With LDA, we obtain for K2Cu2Cl3Br3 (Cm, No. 8) a cell volume per atom of 22.6 Å^3/atom.
Calculations on In6PAs2Sb3 (Cm, No. 8) (+1% biaxial strain in the (100) plane) with r²SCAN yield a cell volume per atom of 26.6 Å^3/atom.
With PBEsol, we obtain for SnS2 (Fd-3m, No. 227) (+1.6% uniaxial strain along [111]) a cell volume per atom of 23.4 Å^3/atom.
Calculations on NbTi3O8 (C2/m, No. 12) (-1% biaxial strain in the (001) plane) with GFN1-xTB (tight binding) yield a cell volume per atom of 9.4 Å^3/atom.
With PET-OMAD-S (machine-learned potential), we obtain for Pb2ZrNbO6 (P4/mmm, No. 123) (+3% uniaxial strain along [001]) a cell volume per atom of 13.9 Å^3/atom.
Calculations on C3Si (P3m1, No. 156) (+1.2% shear strain between [0001] and [1-100]) with PBEsol (remark: without LO-TO splitting) yield a highest Γ-point phonon frequency of 1104 cm^-1.
Calculations on BaCoInF7 (C2/c, No. 15) with PBE+U yield a total magnetic moment per atom of 0.00 μB per atom.
With PBE, we obtain for HfTiMo2C4 (C2/m) a cell volume per atom of 10.8 Å^3/atom.